Computed values

Calculations on a 2D form of MoSTe (Imm2, orthorhombic) (layer number N = 1) with rev-vdW-DF2 yield a cleaving energy of 0.34 J/m2.

Calculations on substitutional tin on the bismuth site (SnBi) in magnesium scandium bismuth oxide (Mg₂ScBiO₆) (R3, rhombohedral) (1/4 substitution) with r²SCAN yield a total spin moment per cell of 1 μ_B and a maximum atom-resolved spin moment of 0.151 μ_B.

Calculations on Sn substituting for Pb (site 3 of 4) in Pb4SeTe3 (Pm) (1 in 16) with HSE yield a substitution energy E_sub of 0.42 eV.

Calculations on ZrNb₂CN₂ (P3̄m1, trigonal) with optB88-vdW yield a D(E) averaged from about 0.2 eV below to about 0.2 eV above EF of 0.404 states/eV per atom.

With GGA-PBEsol, we obtain for ZrSnGeSiO₈ (P1, triclinic) (remark: doubtful) a mh* (harmonic average over directions) of 4.361 m_e.

Calculations on the (100) face of indium gallium arsenide (In₄GaAs₅) (I4̄, tetragonal) (14.2 Å thick film) with HSE (remark: doubtful: it includes the strain energy of another functional's geometry) yield a γ_surf of 0.85 J/m2.

With GGA-PBEsol, we obtain for a (101̄1)-oriented GeSb₂Te₄ surface (R3̄m, rhombohedral) (11.0 Å thick film) a mean nearest-neighbour distance of 2.830 Å, a distance between the top and bottom atomic planes of the slab of 10.75 Å and a smallest interatomic separation of 2.709 Å.

With GGA-PBEsol, we obtain for Ta₂Nb₂Se₃S₃ (Pm, monoclinic) a heat of formation of -1.01 eV atom⁻¹.